Within r2SCAN molecular dynamics, one impact of a neutral 25 eV Ar atom on β-Si₃N₄(0001) with 6.0 NH₂ and 6.0 NH per nm² after 6.0 NH₂ per nm² were exchanged for Cl (impinging normally, impact parameters 0.08 Å (H, 0.7 Å above the top) and 0.49 Å (N, 0.1 Å below the top), slab 0 K, at the peak-force instant for the projectile) (remark: one trajectory, not a mean) is found to have a force on the bombarding species of 16.0 eV/Å, a projectile distance to the closest nitrogen atom of 1.85 angstrom, a height of the topmost host atom minus that of the projectile of -1.17 angstrom and a projectile's kinetic energy of 7.78 eV.

One impact of a neutral 25 eV Kr atom on GaN(0001), with three Cl for every four top Ga atoms (incident along the normal, on a line that passes 1.42 Å from Cl 1.8 Å above the top and 0.16 Å from Ga 0.1 Å below the top, slab at 0 K, at the moment of the greatest force on the projectile) was studied in r2SCAN molecular dynamics (remark: one trajectory, not a mean), where its force on the bombarding species equals 17.2 eV/Å, its projectile distance to the closest gallium atom equals 1.88 angstrom, its height of the topmost host atom minus that of the projectile equals -1.40 angstrom and its projectile's kinetic energy equals 4.89 eV.